## Hf(NMe2)4 adsorbed on hydroxylated hexagonal La2O3(0001), with 10.0 OH per nm², coverage 0.83 per nm², intact
HSE06-D3//r2SCAN+rVV10 results
remark: not checked against measurements; one of several forms of this termination; the surface is metastable, as it has a lower form
adsorption energy (negative if bound): -2.35 eV

## HfCp(NMe2)3 adsorbed on Ir(111), with a quarter layer of O in fcc hollows (2×2), coverage 0.98 per nm², intact
vdW-DF2 results
remark: not checked against measurements
adsorption energy (negative if bound): -1.26 eV

## Cl/CoSi₂(111) (adatom, Si-terminated surface, preadsorbed SiCl at 5.4 nm⁻²), 1.12 nm² cell
rev-vdW-DF2 results
remark: this method missed its lab check on clean surfaces
adsorption energy (negative if bound): -3.04 eV
change in adsorption energy from the clean surface (positive if weaker): 0.18 eV

## clean p(2×2) Ge(100) with tilted (buckled) surface dimers and adsorbed SO₂, coverage 0.78 per nm², intact
RPBE-D3//r2SCAN+rVV10 results
remark: the same calculation in r2SCAN+rVV10 missed its lab check
adsorption energy (negative if bound): -0.95 eV

## MoF₆ on an unsupported h-BN monolayer, coverage 0.74 per nm², intact
r2SCAN+rVV10 results
remark: not checked against measurements
adsorption energy (negative if bound): -0.31 eV

## W(NtBu)2(NMe2)2 adsorbed on bare W(110), coverage 0.67 per nm², intact
rev-vdW-DF2 results
remark: the same calculation in r2SCAN+rVV10 missed its lab check; partly dissociated, with a bond stretched by over 18%; at best metastable, as a reacted form is lower in r2SCAN+rVV10
adsorption energy (negative if bound): -4.46 eV

## SF₆/bixbyite-Y₂O₃(111) (clean surface), coverage 0.52 per nm², intact
rev-vdW-DF2//r2SCAN+rVV10 results
remark: not checked against measurements; at best metastable, as a reacted form is lower in r2SCAN+rVV10
adsorption energy (negative if bound): -0.35 eV

## NH2 adsorbed on α-cristobalite SiO2(101) with 4.9 F per nm², coverage 0.61 per nm², intact
RPBE-D3//r2SCAN+rVV10 results
remark: not checked against measurements
adsorption energy (negative if bound): -0.24 eV

## (2,4-dimethylpentadienyl)(ethylcyclopentadienyl)ruthenium adsorbed on bare α-MoO3(010), coverage 0.77 per nm², intact
rev-vdW-DF2//r2SCAN+rVV10 results
remark: not checked against measurements; electrons probably enter the slab's conduction band, so it's sensitive to the cell and method
adsorption energy (negative if bound): -1.10 eV

## Sn(NMe2)4 adsorbed on Si(100)-(2×1), with one OH and one H on each dimer, and every OH on the same side of the row, coverage 0.85 per nm², intact
HSE06-D3//r2SCAN+rVV10 results
remark: not checked against measurements; at best metastable, as a reacted form is lower in r2SCAN+rVV10
adsorption energy (negative if bound): -1.22 eV

## TiBr4 adsorbed on bare α-Al2O3(0001), coverage 0.73 per nm², intact
RPBE-D3//r2SCAN+rVV10 results
remark: not checked against measurements; partly dissociated, with a bond stretched by over 18%
adsorption energy (negative if bound): -3.03 eV

## N₂H₄ on O-terminated TiN(111), with a full O layer occupying the next N layer's sites, coverage 1.08 per nm², intact
RPBE results
remark: not checked against measurements; the slab relaxes otherwise than in r2SCAN+rVV10; an idealized termination
adsorption energy (negative if bound): -0.53 eV

## WCl₅ adsorption complex on hydroxylated m-HfO₂(1̄11) (2.3 terminal OH/nm², 2.3 bridging OH/nm², 2.3 H₂O/nm²), coverage 0.76 per nm², intact
RPBE-D3//r2SCAN+rVV10 results
remark: not checked against measurements; a bond of the surface opens
adsorption energy (negative if bound): -2.71 eV

## MoO₂Cl₂ adsorbed on Ru(0001) precovered with 1 ML H in fcc hollows, coverage 0.99 per nm², intact
r2SCAN+rVV10 results
remark: not checked against measurements
adsorption energy (negative if bound): -0.48 eV

## WF₆/fluorinated m-ZrO₂(1̄11) (18.0 F nm⁻²), coverage 0.75 per nm², intact
rev-vdW-DF2//r2SCAN+rVV10 results
remark: not checked against measurements; the surface is metastable, as it has a lower form
adsorption energy (negative if bound): -0.28 eV

## HCOOH/β-Mo₂N(001) adsorption system, bare surface, coverage 0.69 per nm², intact
r2SCAN+rVV10 results
remark: this method missed its lab check; the surface is metastable, as it has a lower form
adsorption energy (negative if bound): -1.96 eV

## N₂O/graphene (freestanding), coverage 0.77 per nm², intact
r2SCAN+rVV10 results
adsorption energy (negative if bound): -0.19 eV

## MeCHO adsorbed on bare Mo(110), coverage 0.89 per nm², intact
r2SCAN+rVV10 results
remark: this method missed its lab check
adsorption energy (negative if bound): -2.41 eV

## NH3 adsorbed on Si-terminated ZrSi2(021) (axes c < a < b)
optB88-vdW//rev-vdW-DF2 results
remark: the same calculation in rev-vdW-DF2 missed its lab check
adsorption energy (negative if bound): -0.96 eV

## Al(CH3CH(CH2)CH3)2(dmap) adsorbed on Al-terminated θ-CuAl2(001), dmap: 1-dimethylamino-2-propoxide
r2SCAN+rVV10//rev-vdW-DF2 results
remark: the same calculation in rev-vdW-DF2 missed its lab check
adsorption energy (negative if bound): -1.74 eV
formation energy (against Al(s), CH4(g), H2O(g), NH3(g) and H2(g)): 7.46 eV

## InMe3 adsorbed on bare Al(111), coverage 0.91 per nm², intact
vdW-DF2 results
remark: the same calculation in r2SCAN+rVV10 missed its lab check; at best metastable, as a reacted form is lower in r2SCAN+rVV10
adsorption energy (negative if bound): -0.57 eV

## InCp adsorbed on bare bixbyite In2O3(111), coverage 0.56 per nm², intact
RPBE-D3//r2SCAN+rVV10 results
remark: not checked against measurements; partly dissociated, with a bond stretched by over 18%; electrons probably enter the slab's conduction band, so it's sensitive to the cell and method; a lower structure may have been missed
adsorption energy (negative if bound): -0.98 eV

## HBr-adsorbed hydroxylated anatase TiO₂ (001) surface, 4.7 terminal OH groups/nm², coverage 0.78 per nm², intact
RPA+rSE@PBEsol//r2SCAN+rVV10 results
remark: not checked against measurements; the real surface's reconstruction is left out; at best metastable, as a reacted form is lower in r2SCAN+rVV10
adsorption energy (negative if bound): -0.38 eV

## SiH3Cl adsorbed on Si-terminated NiSi2(111) precovered with 2.6 dmap per nm², 1.54 nm² cell, dmap: 1-dimethylamino-2-propoxide
rev-vdW-DF2 results
remark: this method missed its lab check on clean surfaces; an adsorbed state may be short-lived
adsorption energy (negative if bound): -0.51 eV